Relaxed structures from a DFT study of Ge on Al's site next to Li on Al's site in AlN (P63mc)

They can include metastable forms and reference structures, such as a clean host or a free molecule. Learned potentials proposed many of the starting structures, and made any amorphous part.

A periodic cell (Al148GeLiN150, charge +1, net moment 2 μB), relaxed in HSE06:
300
Lattice="15.5237 0 0 -7.7618 13.4439 0 0 0 14.9044" pbc="T T T"
Al -0.016 1.795 -0.001
Al 3.073 1.785 0
Al 4.59 4.51 0.023
Al 7.833 4.511 0.019
Al -4.658 9.829 0.005
Al -1.554 9.84 0.004
Al 1.554 9.855 0
Al -6.235 12.558 0
Al 0.023 12.578 0
N -0.005 1.794 1.898
N 3.089 1.791 1.898
N 9.333 1.797 1.902
N 12.426 1.795 1.898
N -1.551 4.484 1.896
N 1.551 4.481 1.895
N 4.648 4.483 1.902
N 7.773 4.486 1.9
N 10.871 4.484 1.897
N -3.103 7.172 1.896
N -0.001 7.171 1.894
N 3.103 7.169 1.895
N 6.21 7.166 1.896
N 9.318 7.172 1.894
N -4.657 9.855 1.896
N -1.555 9.86 1.895
N 1.552 9.853 1.897
N 4.657 9.856 1.895
N 7.762 9.856 1.896
N -6.209 12.546 1.894
N -3.111 12.537 1.878
N 0 12.536 1.898
N 3.105 12.547 1.895
N 6.21 12.547 1.895
N 6.212 1.796 2.11
Al 1.534 0.896 2.489
Al 4.602 0.889 2.497
Al 7.822 0.87 2.481
Al 10.882 0.895 2.483
Al 13.97 0.895 2.485
Al -0.004 3.586 2.485
Al 3.092 3.585 2.494
Al 9.329 3.583 2.492
Al 12.423 3.585 2.484
Al 6.214 3.652 2.503
Al -1.551 6.273 2.484
Al 1.549 6.274 2.484
Al 4.652 6.286 2.49
Al 7.768 6.286 2.489
Al 10.871 6.274 2.485
Al -3.104 8.957 2.49
Al 0.003 8.958 2.486
Al 3.105 8.962 2.485
Al 6.207 8.963 2.483
Al 9.31 8.96 2.487
Al -4.685 11.63 2.496
Al -1.531 11.637 2.496
Al 1.562 11.642 2.483
Al 4.657 11.65 2.481
Al 7.754 11.648 2.484
N 1.55 0.894 4.382
N 4.652 0.888 4.381
N 7.766 0.894 4.381
N 10.87 0.895 4.381
N 13.972 0.894 4.382
N 0 3.585 4.381
N 3.104 3.583 4.386
N 6.209 3.589 4.389
N 9.316 3.587 4.386
N 12.42 3.585 4.381
N -1.552 6.275 4.381
N 1.552 6.274 4.38
N 4.656 6.272 4.383
N 7.763 6.274 4.382
N 10.867 6.276 4.381
N -3.105 8.964 4.383
N -0.002 8.964 4.381
N 3.104 8.962 4.381
N 6.21 8.961 4.379
N 9.315 8.964 4.382
N 4.657 11.65 4.379
N -4.654 11.653 4.379
N -1.559 11.654 4.38
N 1.551 11.65 4.38
N 7.763 11.65 4.38
Al -0.004 1.793 4.971
Al 3.095 1.794 4.976
Al 6.213 1.79 4.968
Al 9.323 1.794 4.97
Al 12.421 1.792 4.969
Al -1.552 4.482 4.969
Al 1.547 4.483 4.97
Al 4.649 4.485 4.979
Al 7.771 4.485 4.978
Al 10.872 4.483 4.97
Al -3.104 7.169 4.97
Al -0.001 7.17 4.969
Al 3.102 7.172 4.97
Al 6.209 7.172 4.97
Al 9.317 7.171 4.971
Al -4.657 9.855 4.974
Al -1.553 9.855 4.973
Al 1.553 9.858 4.969
Al 4.657 9.859 4.968
Al 7.76 9.858 4.97
Al -6.214 12.547 4.973
Al -3.106 12.54 4.986
Al 0.003 12.543 4.972
Al 3.107 12.547 4.968
Al 6.208 12.547 4.969
N 0 1.792 6.866
N 3.105 1.791 6.868
N 6.208 1.792 6.862
N 9.313 1.791 6.864
N 12.419 1.793 6.865
N -1.552 4.482 6.865
N 1.551 4.482 6.865
N 4.657 4.48 6.871
N 7.761 4.481 6.87
N 10.868 4.483 6.864
N -3.104 7.172 6.866
N 0 7.171 6.865
N 3.103 7.171 6.865
N 6.209 7.171 6.865
N 9.315 7.171 6.865
N -4.657 9.861 6.868
N -1.553 9.861 6.867
N 1.551 9.86 6.865
N 4.657 9.859 6.865
N 7.761 9.859 6.866
N -6.209 12.547 6.867
N -3.106 12.548 6.874
N -0.002 12.548 6.865
N 3.104 12.547 6.864
N 6.209 12.547 6.865
Al 9.319 3.584 7.45
Al 1.549 0.895 7.454
Al 4.657 0.899 7.458
Al 7.763 0.897 7.454
Al 10.868 0.895 7.452
Al 13.97 0.896 7.452
Al -0.002 3.585 7.452
Al 3.1 3.586 7.452
Al 6.21 3.583 7.457
Al 12.42 3.585 7.451
Al -1.552 6.274 7.452
Al 1.551 6.275 7.452
Al 4.656 6.278 7.451
Al 7.762 6.278 7.451
Al 10.868 6.274 7.452
Al -3.104 8.962 7.454
Al 0.001 8.963 7.453
Al 3.104 8.964 7.452
Al 6.208 8.964 7.452
Al 9.313 8.963 7.453
Al -4.661 11.65 7.458
Al -1.55 11.651 7.458
Al 1.554 11.652 7.453
Al 4.656 11.652 7.452
Al 7.759 11.651 7.453
N 10.866 0.896 9.348
N 13.97 0.896 9.348
N -0.001 3.585 9.349
N 3.1 3.585 9.347
N 9.318 3.585 9.344
N 12.42 3.585 9.348
N -1.552 6.275 9.349
N 1.551 6.275 9.349
N 4.656 6.278 9.347
N 7.762 6.278 9.346
N 10.867 6.275 9.349
N 3.103 8.964 9.349
N 6.208 8.964 9.349
N 1.551 11.654 9.35
N 4.655 11.652 9.35
N 1.551 0.896 9.351
N 4.657 0.899 9.355
N 7.76 0.898 9.351
N 6.209 3.583 9.359
N -3.105 8.964 9.352
N -0.001 8.964 9.351
N 9.314 8.964 9.35
N -4.66 11.652 9.355
N -1.552 11.653 9.355
N 7.76 11.652 9.351
Al -0.004 1.793 9.934
Al 3.1 1.794 9.934
Al 6.211 1.787 9.943
Al 9.316 1.793 9.936
Al 12.418 1.793 9.934
Al -1.553 4.482 9.934
Al 1.548 4.483 9.934
Al 4.649 4.486 9.92
Al 7.771 4.486 9.919
Al 10.87 4.481 9.933
Al -3.104 7.169 9.934
Al -0.001 7.171 9.934
Al 3.102 7.173 9.933
Al 6.209 7.172 9.932
Al 9.316 7.171 9.932
Al -4.658 9.856 9.933
Al -1.551 9.858 9.934
Al 1.552 9.861 9.935
Al 4.655 9.86 9.934
Al 7.759 9.859 9.934
Al -6.215 12.549 9.935
Al -3.106 12.548 9.929
Al 3.104 12.55 9.937
Al 6.206 12.549 9.935
Al 0.003 12.552 9.938
N -0.003 1.793 11.831
N 3.098 1.796 11.831
N 9.316 1.798 11.829
N 12.419 1.794 11.831
N -1.552 4.483 11.831
N 1.55 4.483 11.833
N 4.646 4.487 11.818
N 7.774 4.487 11.816
N 10.87 4.484 11.831
N -3.104 7.172 11.833
N -0.001 7.172 11.833
N 3.102 7.172 11.831
N 6.209 7.169 11.833
N 9.317 7.172 11.832
N -4.658 9.858 11.835
N -1.553 9.861 11.837
N 1.551 9.861 11.832
N 4.656 9.859 11.833
N 7.76 9.858 11.833
N -6.211 12.547 11.838
N -3.107 12.545 11.829
N -0.003 12.55 11.836
N 3.102 12.549 11.836
N 6.208 12.547 11.833
N 6.205 1.791 11.856
Al 6.212 3.596 12.335
Al 1.545 0.899 12.419
Al 4.643 0.893 12.418
Al 10.867 0.899 12.423
Al 13.968 0.897 12.417
Al -0.004 3.585 12.415
Al 3.099 3.586 12.41
Al 9.322 3.584 12.413
Al 12.421 3.584 12.416
Al -1.552 6.273 12.416
Al 1.55 6.275 12.415
Al 4.654 6.278 12.408
Al 7.765 6.277 12.408
Al 10.869 6.274 12.415
Al -3.105 8.96 12.415
Al 0.003 8.963 12.415
Al 3.103 8.965 12.415
Al 6.207 8.963 12.416
Al 9.311 8.962 12.413
Al -4.66 11.649 12.388
Al 7.756 11.65 12.415
Al -1.552 11.655 12.387
Al 1.552 11.653 12.421
Al 4.654 11.652 12.418
Al 7.774 0.901 12.458
N 6.212 3.82 14.239
N 4.549 0.83 14.302
N 1.525 0.894 14.318
N 7.849 0.867 14.316
N 10.889 0.898 14.319
N 13.97 0.893 14.315
N -0.004 3.585 14.315
N 3.097 3.575 14.315
N 9.331 3.589 14.315
N 12.426 3.586 14.315
N -1.551 6.276 14.315
N 1.551 6.273 14.316
N 4.652 6.279 14.312
N 7.768 6.285 14.312
N 10.87 6.276 14.316
N -3.105 8.962 14.317
N -0.004 8.968 14.316
N 3.104 8.961 14.315
N 6.208 8.96 14.316
N 9.314 8.967 14.314
N -4.651 11.639 14.32
N 1.549 11.637 14.319
N 4.656 11.648 14.316
N 7.763 11.646 14.315
N -1.578 11.664 14.321
Li 6.199 1.715 14.728
Al 9.324 1.786 14.9
Al 12.425 1.793 14.903
Al -1.552 4.484 14.902
Al 1.539 4.481 14.901
Al 10.882 4.482 14.902
Al -3.101 7.165 14.902
Al -0.002 7.17 14.901
Al 3.094 7.178 14.903
Al 6.209 7.171 14.903
Al 9.325 7.176 14.902
Al 4.655 9.859 14.901
Al 7.757 9.856 14.903
Al 6.204 12.547 14.9
Ge -3.118 12.56 14.895
Al 3.103 12.55 14.898

A periodic cell (Al148GeLiN150, net moment 1 μB), relaxed in HSE06:
300
Lattice="15.5237 0 0 -7.7618 13.4439 0 0 0 14.9044" pbc="T T T"
Al 0 1.794 0.008
Al 3.102 1.792 0.003
Al 6.204 1.796 0.003
Al 9.297 1.804 0.013
Al 12.44 1.801 0.01
Al -1.552 4.483 0
Al 1.551 4.482 0.001
Al 4.656 4.484 0.003
Al 7.761 4.486 0.001
Al 10.866 4.485 0.002
Al -3.107 7.171 0
Al -0.001 7.169 0
Al 3.103 7.17 0.008
Al 6.21 7.176 0.008
Al 9.313 7.173 0.001
Al 1.556 9.836 0.01
Al -4.66 9.859 0.001
Al -1.556 9.857 0.002
Al 7.759 9.861 0.007
Al -6.214 12.544 0.008
Al -3.109 12.547 0.001
Al -0.019 12.557 0.013
Ge 3.098 12.552 0.047
Al 4.655 9.831 0.057
Al 6.232 12.563 0.057
N 0.008 1.816 1.901
N 3.106 1.793 1.899
N 6.209 1.793 1.898
N 9.306 1.812 1.9
N 12.416 1.8 1.897
N -1.555 4.486 1.897
N 1.551 4.482 1.897
N 4.657 4.48 1.899
N 7.763 4.481 1.897
N 10.867 4.485 1.899
N -3.105 7.17 1.897
N -0.005 7.17 1.897
N 3.088 7.152 1.901
N 6.224 7.153 1.901
N 9.318 7.169 1.898
N 4.653 9.747 1.893
N -4.654 9.856 1.898
N -1.555 9.857 1.899
N 1.545 9.858 1.897
N 7.768 9.855 1.901
N -6.187 12.544 1.901
N -3.104 12.547 1.897
N -0.021 12.545 1.9
N 2.995 12.611 1.864
N 6.304 12.607 1.893
Li 4.673 11.642 2.303
Al 1.547 0.893 2.479
Al 4.655 0.895 2.483
Al 7.761 0.897 2.484
Al 10.863 0.909 2.485
Al 13.981 0.886 2.48
Al 0.001 3.592 2.485
Al 3.103 3.586 2.482
Al 6.209 3.588 2.483
Al 9.312 3.596 2.487
Al 12.419 3.588 2.485
Al -1.555 6.275 2.484
Al 1.547 6.27 2.485
Al 4.657 6.28 2.479
Al 7.766 6.272 2.484
Al 10.867 6.277 2.485
Al -3.107 8.961 2.485
Al -0.002 8.961 2.485
Al 3.119 8.96 2.48
Al 6.197 8.966 2.476
Al 9.312 8.964 2.484
Al -4.654 11.649 2.484
Al -1.562 11.648 2.487
Al 1.54 11.648 2.485
Al 7.753 11.661 2.476
N 1.553 0.897 4.382
N 4.658 0.896 4.382
N 7.762 0.896 4.384
N 10.862 0.902 4.381
N 13.976 0.914 4.388
N 0 3.593 4.385
N 3.104 3.586 4.382
N 6.211 3.585 4.382
N 9.315 3.588 4.385
N 12.418 3.587 4.384
N -1.554 6.275 4.383
N 1.546 6.27 4.385
N 4.657 6.273 4.382
N 7.768 6.268 4.384
N 10.868 6.274 4.383
N 6.222 8.95 4.386
N -3.104 8.961 4.383
N -0.002 8.963 4.384
N 3.092 8.95 4.388
N 9.319 8.96 4.384
N -4.649 11.649 4.384
N -1.555 11.649 4.385
N 7.779 11.647 4.386
N 1.545 11.652 4.381
N 4.658 11.651 4.622
Al 0.006 1.803 4.965
Al 3.105 1.793 4.965
Al 6.207 1.794 4.967
Al 9.309 1.801 4.968
Al 12.422 1.796 4.968
Al -1.553 4.484 4.969
Al 1.552 4.481 4.969
Al 4.657 4.481 4.965
Al 7.762 4.481 4.97
Al 10.867 4.484 4.97
Al -3.105 7.17 4.969
Al -0.002 7.169 4.969
Al 3.099 7.16 4.965
Al 6.215 7.161 4.964
Al 9.316 7.17 4.968
Al 4.659 9.794 4.958
Al -4.656 9.858 4.968
Al -1.554 9.857 4.97
Al 1.551 9.855 4.968
Al 7.766 9.857 4.965
Al -6.199 12.547 4.964
Al -3.105 12.548 4.97
Al -0.01 12.548 4.968
Al 3.054 12.577 4.981
Al 6.266 12.579 4.957
N 0.002 1.795 6.866
N 3.106 1.793 6.865
N 6.209 1.793 6.866
N 9.313 1.794 6.867
N 12.417 1.794 6.868
N -1.553 4.482 6.867
N 1.553 4.481 6.868
N 4.657 4.48 6.865
N 7.761 4.48 6.868
N 10.866 4.482 6.868
N -3.105 7.17 6.867
N -0.001 7.17 6.867
N 3.103 7.167 6.866
N 6.21 7.166 6.865
N 9.315 7.169 6.867
N -4.656 9.859 6.867
N -1.553 9.859 6.868
N 1.55 9.86 6.868
N 4.657 9.852 6.865
N 7.764 9.858 6.866
N -6.206 12.549 6.865
N -3.104 12.549 6.868
N -0.001 12.548 6.867
N 3.098 12.552 6.876
N 6.216 12.552 6.865
Al 13.973 0.902 7.45
Al 3.101 8.958 7.45
Al 6.215 8.958 7.448
Al 4.661 11.649 7.44
Al 7.769 11.649 7.448
Al 1.554 0.897 7.45
Al 4.656 0.897 7.452
Al 7.76 0.898 7.452
Al 10.866 0.905 7.456
Al 0.001 3.587 7.452
Al 3.105 3.585 7.452
Al 6.208 3.585 7.452
Al 9.313 3.588 7.453
Al 12.419 3.588 7.452
Al -1.553 6.274 7.453
Al 1.552 6.272 7.452
Al 4.657 6.272 7.45
Al 7.762 6.273 7.452
Al 10.866 6.275 7.453
Al -3.106 8.962 7.453
Al -0.003 8.961 7.452
Al 9.316 8.962 7.45
Al 1.545 11.647 7.456
Al -4.656 11.651 7.452
Al -1.555 11.651 7.453
N 1.553 0.897 9.348
N 13.971 0.897 9.348
N 12.419 3.586 9.35
N 4.657 6.273 9.348
N 7.762 6.274 9.35
N -0.001 8.962 9.35
N 3.105 8.963 9.348
N 6.209 8.962 9.346
N 9.314 8.963 9.348
N -4.657 11.652 9.35
N 4.658 11.651 9.341
N 7.762 11.652 9.346
N 4.657 0.897 9.351
N 7.761 0.897 9.351
N 10.866 0.898 9.354
N 0 3.586 9.35
N 3.105 3.585 9.35
N 6.209 3.585 9.351
N 9.314 3.586 9.351
N -1.553 6.274 9.351
N 1.552 6.274 9.35
N 10.866 6.274 9.35
N -3.105 8.963 9.35
N -1.553 11.652 9.351
N 1.551 11.651 9.354
Al 0.002 1.793 9.935
Al 3.104 1.793 9.937
Al 6.207 1.794 9.936
Al 9.311 1.795 9.934
Al 12.422 1.796 9.932
Al -1.552 4.482 9.936
Al 1.553 4.481 9.936
Al 4.656 4.482 9.937
Al 7.76 4.483 9.936
Al 10.866 4.483 9.935
Al -3.106 7.171 9.936
Al -0.001 7.169 9.936
Al 3.105 7.169 9.935
Al 6.209 7.17 9.935
Al 9.313 7.171 9.936
Al -4.658 9.859 9.936
Al -1.554 9.858 9.935
Al 1.551 9.855 9.932
Al 4.658 9.858 9.931
Al 7.762 9.859 9.933
Al -6.21 12.549 9.935
Al -3.107 12.548 9.936
Al -0.004 12.549 9.934
Al 3.108 12.546 9.924
Al 6.211 12.547 9.931
N -0.001 1.792 11.831
N 3.103 1.793 11.835
N 6.209 1.793 11.835
N 9.314 1.793 11.835
N 12.418 1.793 11.831
N -1.553 4.482 11.833
N 1.552 4.482 11.833
N 4.656 4.483 11.835
N 7.761 4.482 11.834
N 10.866 4.482 11.833
N -3.105 7.171 11.833
N -0.001 7.171 11.833
N 3.105 7.171 11.831
N 6.208 7.172 11.831
N 9.313 7.171 11.832
N -4.658 9.859 11.832
N -1.553 9.859 11.833
N 1.551 9.859 11.831
N 4.656 9.864 11.831
N 7.761 9.86 11.828
N -6.212 12.548 11.831
N -3.106 12.548 11.834
N 0 12.548 11.835
N 3.106 12.547 11.827
N 6.205 12.546 11.831
Al 1.55 0.895 12.423
Al 4.655 0.897 12.421
Al 7.759 0.898 12.42
Al 10.868 0.896 12.389
Al 13.973 0.895 12.42
Al 0 3.585 12.42
Al 3.104 3.586 12.422
Al 6.208 3.587 12.421
Al 9.314 3.589 12.417
Al 12.419 3.588 12.417
Al -1.553 6.274 12.419
Al 1.553 6.274 12.42
Al 4.657 6.276 12.423
Al 7.76 6.277 12.42
Al 10.865 6.276 12.419
Al -3.107 8.963 12.419
Al -0.002 8.962 12.417
Al 3.107 8.962 12.42
Al 6.21 8.965 12.421
Al 9.312 8.964 12.42
Al -4.661 11.651 12.42
Al -1.556 11.65 12.417
Al 1.553 11.651 12.389
Al 4.658 11.651 12.41
Al 7.76 11.65 12.421
N 1.55 0.895 14.319
N 4.657 0.895 14.318
N 7.764 0.895 14.32
N 10.866 0.88 14.308
N 13.968 0.9 14.31
N -0.002 3.587 14.316
N 3.104 3.585 14.319
N 6.21 3.586 14.318
N 9.318 3.582 14.315
N 12.413 3.582 14.315
N -1.554 6.275 14.316
N 1.55 6.275 14.316
N 4.657 6.277 14.319
N 7.762 6.275 14.316
N 10.866 6.274 14.317
N -3.105 8.963 14.317
N 0 8.969 14.315
N 3.1 8.964 14.31
N 6.209 8.97 14.31
N 9.313 8.963 14.317
N 7.755 11.648 14.31
N -4.658 11.651 14.316
N -1.548 11.65 14.315
N 1.567 11.66 14.308
N 4.633 11.666 14.334

A periodic cell (Al148GeLiN150, charge -1), relaxed in HSE06:
300
Lattice="15.5237 0 0 -7.7618 13.4439 0 0 0 14.9044" pbc="T T T"
Al -0.005 1.789 0.011
Al 3.1 1.791 0.005
Al 6.206 1.794 0.006
Al 9.303 1.799 0.016
Al 12.441 1.795 0.009
Al -1.552 4.481 0.002
Al 1.55 4.483 0.004
Al 4.656 4.486 0.005
Al 7.762 4.485 0.004
Al 10.867 4.483 0.005
Al -3.106 7.171 0.002
Al 0.001 7.17 0.002
Al 3.105 7.176 0.011
Al 6.209 7.183 0.01
Al 9.312 7.173 0.004
Al 1.561 9.838 0.009
Al -4.661 9.859 0.004
Al -1.554 9.858 0.005
Al 7.755 9.863 0.006
Al -6.221 12.542 0.01
Al -3.108 12.545 0.004
Ge 3.108 12.546 0.048
Al -0.011 12.554 0.016
Al 4.657 9.838 0.053
Al 6.228 12.558 0.053
N 0.007 1.817 1.902
N 3.105 1.793 1.9
N 6.21 1.792 1.9
N 9.309 1.811 1.901
N 12.417 1.798 1.895
N -1.555 4.485 1.899
N 1.55 4.483 1.9
N 4.657 4.481 1.9
N 7.764 4.481 1.899
N 10.868 4.485 1.901
N -3.105 7.17 1.899
N -0.005 7.17 1.899
N 3.087 7.152 1.902
N 6.225 7.153 1.901
N 9.319 7.169 1.9
N 4.654 9.737 1.867
N -4.654 9.855 1.9
N -1.555 9.856 1.901
N 1.546 9.858 1.895
N 7.768 9.855 1.897
N -6.186 12.543 1.901
N -3.103 12.546 1.899
N -0.019 12.543 1.901
N 2.991 12.613 1.85
N 6.314 12.612 1.867
Al 1.543 0.891 2.481
Al 4.655 0.895 2.485
Al 7.766 0.894 2.487
Al 10.869 0.896 2.493
Al 13.978 0.87 2.485
Al 0 3.588 2.489
Al 3.102 3.586 2.484
Al 6.21 3.588 2.485
Al 9.314 3.592 2.491
Al 12.42 3.582 2.488
Al -1.554 6.275 2.487
Al 1.549 6.272 2.489
Al 4.657 6.284 2.481
Al 7.764 6.274 2.488
Al 10.867 6.276 2.488
Al -3.107 8.961 2.488
Al 0.003 8.963 2.488
Al 3.13 8.97 2.485
Al 6.187 8.976 2.481
Al 9.307 8.967 2.486
Al -4.657 11.649 2.488
Al -1.558 11.648 2.491
Al 1.553 11.649 2.493
Li 4.682 11.637 2.518
Al 7.739 11.665 2.481
N 1.554 0.898 4.383
N 4.657 0.896 4.384
N 7.76 0.897 4.385
N 10.861 0.899 4.385
N 13.974 0.907 4.39
N 0 3.59 4.387
N 3.104 3.585 4.384
N 6.21 3.585 4.384
N 9.314 3.587 4.388
N 12.418 3.586 4.386
N -1.554 6.275 4.385
N 1.548 6.271 4.387
N 4.657 6.272 4.383
N 7.765 6.27 4.387
N 10.868 6.274 4.386
N -3.104 8.962 4.386
N -0.001 8.963 4.386
N 3.097 8.955 4.39
N 6.215 8.955 4.389
N 9.317 8.961 4.386
N -4.652 11.65 4.387
N -1.554 11.651 4.388
N 1.547 11.655 4.385
N 7.771 11.65 4.389
N 4.653 11.654 4.549
Al -0.003 1.791 4.965
Al 3.102 1.792 4.966
Al 6.209 1.793 4.968
Al 9.317 1.79 4.97
Al 12.421 1.784 4.967
Al -1.553 4.48 4.969
Al 1.552 4.482 4.97
Al 4.656 4.484 4.966
Al 7.761 4.482 4.971
Al 10.867 4.481 4.97
Al -3.105 7.17 4.97
Al 0.001 7.171 4.969
Al 3.104 7.174 4.965
Al 6.209 7.175 4.964
Al 9.313 7.172 4.968
Al -4.659 9.859 4.968
Al -1.552 9.859 4.97
Al 1.561 9.861 4.967
Al 4.657 9.88 4.953
Al 7.754 9.863 4.962
Al -6.214 12.545 4.964
Al -3.106 12.548 4.971
Al 0.003 12.547 4.97
Al 3.126 12.535 4.973
Al 6.191 12.537 4.953
N 0.005 1.799 6.868
N 3.106 1.794 6.867
N 6.208 1.793 6.868
N 9.309 1.798 6.87
N 12.417 1.795 6.87
N -1.553 4.483 6.869
N 1.553 4.481 6.869
N 4.657 4.479 6.867
N 7.761 4.48 6.87
N 10.866 4.483 6.869
N -3.105 7.17 6.869
N -0.002 7.17 6.869
N 3.101 7.162 6.868
N 6.212 7.162 6.867
N 9.315 7.169 6.868
N 4.657 9.83 6.881
N -4.655 9.858 6.868
N -1.554 9.859 6.869
N 1.549 9.859 6.87
N 7.764 9.857 6.868
N -6.201 12.55 6.867
N -3.104 12.549 6.87
N -0.008 12.549 6.87
N 3.078 12.563 6.891
N 6.234 12.562 6.881
Al 1.552 0.896 7.448
Al 13.976 0.896 7.447
Al 4.657 6.274 7.448
Al 3.107 8.959 7.447
Al 6.208 8.959 7.445
Al 9.312 8.964 7.448
Al 4.66 11.65 7.381
Al 7.765 11.654 7.445
Al 4.656 0.897 7.452
Al 7.761 0.897 7.451
Al 10.863 0.899 7.453
Al 0.001 3.586 7.451
Al 3.105 3.585 7.451
Al 6.208 3.586 7.452
Al 9.313 3.587 7.452
Al 12.419 3.584 7.45
Al -1.553 6.274 7.453
Al 1.552 6.273 7.451
Al 7.761 6.274 7.451
Al 10.866 6.275 7.453
Al -3.106 8.963 7.453
Al 0 8.963 7.45
Al -4.657 11.652 7.451
Al -1.555 11.652 7.452
Al 1.548 11.653 7.453
N 1.554 0.897 9.348
N 13.972 0.903 9.35
N 12.419 3.59 9.35
N 4.657 6.272 9.348
N -0.004 8.961 9.35
N 3.099 8.958 9.35
N 6.214 8.958 9.348
N 9.317 8.961 9.347
N 7.768 11.65 9.348
N 4.658 11.651 9.319
N 4.657 0.897 9.352
N 7.759 0.898 9.352
N 10.865 0.905 9.355
N 0 3.587 9.351
N 3.105 3.585 9.351
N 6.209 3.585 9.352
N 9.313 3.587 9.352
N -1.554 6.274 9.352
N 1.55 6.273 9.351
N 7.763 6.273 9.35
N 10.867 6.275 9.351
N -3.105 8.962 9.351
N 1.544 11.649 9.355
N -4.656 11.651 9.35
N -1.555 11.651 9.352
Al 0.001 1.793 9.933
Al 3.103 1.793 9.937
Al 6.207 1.794 9.937
Al 9.312 1.795 9.933
Al 12.422 1.796 9.928
Al -1.552 4.482 9.935
Al 1.552 4.481 9.937
Al 4.656 4.483 9.937
Al 7.76 4.483 9.937
Al 10.866 4.483 9.935
Al -3.106 7.171 9.937
Al 0 7.169 9.935
Al 3.105 7.169 9.933
Al 6.209 7.171 9.933
Al 9.313 7.171 9.935
Al -4.659 9.859 9.935
Al -1.554 9.858 9.935
Al 1.551 9.855 9.928
Al 4.658 9.863 9.91
Al 7.763 9.858 9.928
Al -6.21 12.548 9.933
Al -3.107 12.548 9.937
Al -0.003 12.548 9.933
Al 3.112 12.544 9.903
Al 6.206 12.544 9.91
N 0.001 1.793 11.83
N 3.104 1.793 11.836
N 6.209 1.793 11.837
N 9.312 1.793 11.834
N 12.418 1.796 11.827
N -1.553 4.482 11.834
N 1.552 4.481 11.834
N 4.656 4.482 11.836
N 7.761 4.482 11.835
N 10.866 4.482 11.834
N -3.105 7.17 11.835
N -0.001 7.17 11.834
N 3.105 7.168 11.83
N 6.208 7.169 11.83
N 9.314 7.17 11.833
N -4.658 9.859 11.833
N -1.554 9.859 11.833
N 1.549 9.858 11.827
N 4.656 9.863 11.816
N 7.764 9.858 11.822
N -6.209 12.549 11.83
N -3.105 12.548 11.835
N -0.002 12.549 11.834
N 3.105 12.547 11.812
N 6.206 12.546 11.816
Al 1.549 0.895 12.424
Al 4.655 0.896 12.423
Al 7.761 0.897 12.421
Al 10.869 0.892 12.383
Al 13.972 0.892 12.412
Al 0 3.583 12.422
Al 3.104 3.586 12.424
Al 6.208 3.587 12.423
Al 9.314 3.587 12.419
Al 12.419 3.585 12.418
Al -1.553 6.274 12.421
Al 1.554 6.275 12.422
Al 4.657 6.277 12.424
Al 7.759 6.277 12.421
Al 10.865 6.275 12.421
Al -3.107 8.963 12.421
Al 0 8.962 12.418
Al 3.109 8.964 12.412
Al 6.209 8.966 12.412
Al 9.31 8.965 12.421
Al -4.662 11.652 12.421
Al -1.555 11.65 12.419
Al 1.557 11.651 12.383
Al 4.657 11.651 12.394
Al 7.758 11.65 12.412
N 1.549 0.894 14.32
N 4.657 0.895 14.32
N 7.765 0.895 14.321
N 10.868 0.878 14.3
N 13.967 0.901 14.299
N -0.002 3.586 14.317
N 3.104 3.585 14.32
N 6.21 3.585 14.32
N 9.318 3.581 14.316
N 12.414 3.582 14.316
N -1.554 6.275 14.318
N 1.551 6.275 14.317
N 4.657 6.277 14.32
N 7.762 6.275 14.317
N 10.866 6.274 14.318
N -3.105 8.963 14.318
N 0 8.969 14.316
N 3.099 8.963 14.299
N 6.212 8.969 14.297
N 9.314 8.963 14.316
N 7.757 11.646 14.297
N -4.658 11.651 14.317
N -1.547 11.65 14.316
N 1.569 11.659 14.3
N 4.633 11.665 14.311
